Computed values

## Ca/Nb co-substituted wurtzite GaN with cation-site fractions of 33.3% Ca and 16.7% Nb, stress-free, one quasi-random Ga24Ca16Nb8N48 cell
r2SCAN+rVV10 results
mean bond length around Ca: 2.300 Å